DFT results

When a neutral Cl-site vacancy (V_Cl) in TiClI2 (Cmcm) (32 atoms per supercell, pure elements as reference) is calculated with r2SCAN+D3(BJ), the defect formation energy is 3.22 eV.
We ran DFT (r2SCAN) on neutral antisite Ca on the Th sublattice (Ca_Th) in ThCaI6 (R-3) (32 atoms per supercell, pure elements as reference) and found that its defect formation energy is 3.53 eV.
When a thin film exposing the (100) face of Ag3AuBa3 (~11 Å thick, indexed on the ordered crystal's axes, outermost Ag replaced by Cd) is calculated with DFT (r2SCAN), the computed bandgap energy is 0.00 eV.
When an As-for-Se substitution (As_Se) (site 2 of 2) in Mo4SSe2Te5 (Cm) (1 out of 4) is calculated with DFT (LDA) (remark: doubtful: it includes the strain energy of another functional's geometry), the substitutional energy is 1.19 eV.
We ran hybrid DFT (HSE06) on a Cr-for-Sc substitution (Cr_Sc) in thortveitite (Sc2Si2O7) (C2/m) (1 out of 8) and found that its computed largest E_g near the Fermi energy is 5.267 eV, its computed energy separation between the highest filled and lowest empty states is 5.267 eV, its total spin magnetic moment of the cell is 3 μ_B and its highest spin magnetic moment among all atomic sites is 2.641 μ_B.
We ran hybrid DFT (HSE06) on GaFeCsF6 (11-20) (P312) (10.8 Å thick film) and found that its magnetic moment is 0.44 μ_B/atom.
We ran hybrid DFT (HSE06) on ordered Mg0.2Zn0.8Zr (P4/mmm) (remark: doubtful: it includes the strain energy of another functional's geometry) and found that its E_f is -0.21 eV per atom.
When neutral antisite Ti on the Sn sublattice (Ti_Sn) (site 2 of 3) in NbSn3TiS10 (P3m1) (45 atoms per supercell, pure elements as reference) is calculated with DFT (r2SCAN) (remark: doubtful: it includes the strain energy of another functional's geometry), the defect formation energy is -2.60 eV.
We ran DFT (r2SCAN) on a Ta-for-Nb substitution (Ta_Nb) in CuRuNb (I4mm) (1 out of 9) and found that its density of states within about 0.4 eV of the Fermi energy is 0.619 states/eV per atom.
We ran DFT (r2SCAN) on Ta2Ba3LiO9 (P-3m1) and found that its density of states within about 0.4 eV of the Fermi energy is 0.636 states/eV per atom.
When Ni6PdCo2 (C2/m) is calculated with hybrid DFT (HSE06), the magnetic moment is 1.00 μ_B/atom.
We ran optB88-vdW on a free-standing 2D crystal of Pt4HfS4Se6 (C2/m) (1L) and found that its computed bandgap energy is 1.19 eV.
When a Zn-for-Al substitution (Zn_Al) (6-fold site) in mullite-type Al4Bi2O9 (1 out of 8) is calculated with r2SCAN+D3(BJ)-ATM, the substitutional energy is 6.42 eV.
We ran PET-OMAD-S (machine-learned potential) on Sc3Y2 (110) (I4/mmm) (9.5 Å thick film) and found that its E_surf is 0.95 J/m^2.
We ran PET-OMat-S (machine-learned potential) on GaIn3P3Sb (Amm2) and found that its B_0 is 54 GPa.
When an Au-for-Ge substitution (Au_Ge) (6-fold site) in Ge3N4 (I4_1/amd) (1 out of 12) is calculated with PBEsol+U, the computed largest E_g near the Fermi energy is 1.120 eV and the computed energy separation between the highest filled and lowest empty states is 0.000 eV.
When ScMg4Ca3 (110) (P4/mmm) (8.0 Å thick film) is calculated with MS-B86bl (remark: doubtful: it includes the strain energy of another functional's geometry), the E_surf is 0.67 J/m^2.
We ran r2SCAN+SOC on a neutral Y-site vacancy (V_Y) in Ru4YLa (F-43m) (cell size N_atoms = 24) and found that its density of states within about 0.4 eV of the Fermi energy is 1.207 states/eV per atom.
When AlIrFeNb (110) (F-43m) (8.6 Å thick film) is calculated with DFT (r2SCAN), the workfunction is 4.68 eV.
We ran DFT (PBEsol) on Cu2YLiP2 (10-10) (P-3m1) (10.2 Å thick film) and found that its workfunction is 4.63 eV.
We ran hybrid DFT (HSE06) on a neutral F interstitial in K3ZnF6 (I4/m) (30-atom cell, from the pure elements) (remark: doubtful: it includes the strain energy of another functional's geometry) and found that its defect formation energy is 0.23 eV.
When Sr3Si2As4 (001) (C2/c) (6.2 Å thick film) is calculated with DFT (LDA), the electron affinity is 3.10 eV.
When the (11-20) surface of IrB3 (P-6m2) (5.8 Å film) is calculated with DFT (r2SCAN), the average nearest-neighbor distance ⟨d_NN⟩ is 1.798 Å, the height difference between the highest and lowest nuclei in the film is 4.452 Å and the shortest interatomic distance d_min is 1.596 Å.
When Ag2CaLi2As2 (10-11) (R-3m) (11.2 Å thick film) is calculated with GAM (remark: doubtful: it includes the strain energy of another functional's geometry), the E_surf is 0.57 J/m^2.